| formula | symmetry | method | Eu²⁺ 5d level depth below the CBM (est.) [eV] |
|---|---|---|---|
| CaSr2F6 | Immm | r²SCAN+U, at the ground state's structure | 0.40 |